Task: estimate the LAK on r2SCAN geometries result for substitutionally Ce-doped Zn2SnO4 (P4122) (25% of Sn sites, 3.1×10²¹ cm⁻³) (non-SOC calculation, ordered array of neutral impurities, host at its undoped r2SCAN lattice constants) (remark: the same calculation in HSE06 missed its lab check; other states lie between the host-like edges).
Answer: theoretical Eg(doped) − Eg(undoped), taken between host-like band edges 0.330 eV

Task: estimate the r2SCAN meta-GGA result for Ge-doped α-Ga2O3 (R-3c) with 3.12% of the Ga sites substituted (1.3×10²¹ cm⁻³) (non-SOC calculation, ordered array of neutral impurities, host at its undoped r2SCAN lattice constants) (remark: the same calculation in HSE06 missed its lab check).
Answer: theoretical Eg(doped) − Eg(undoped), taken between host-like band edges -0.101 eV

Q: What does TASK on r2SCAN geometries give for Al-doped InSb (F-43m, 4.5×10²⁰ cm⁻³, 3.12% of In sites substituted) (without spin-orbit coupling, r2SCAN+rVV10 cell size and shape kept as before doping, periodically spaced neutral dopants) (remark: the same calculation in HSE06 missed its lab check)?
A: The theoretical Eg(doped) − Eg(undoped), taken between host-like band edges is 0.038 eV.

Q: What does r2SCAN meta-GGA give for Cu-substituted ZnSe (F-43m, Zn-site dopant fraction 6.25%, dopant concentration 1.4×10²¹ cm⁻³) (non-SOC calculation, ordered array of neutral impurities, host at its undoped r2SCAN lattice constants) (remark: the same calculation in HSE06 missed its lab check)?
A: The theoretical Eg(doped) − Eg(undoped), taken between host-like band edges is -0.211 eV.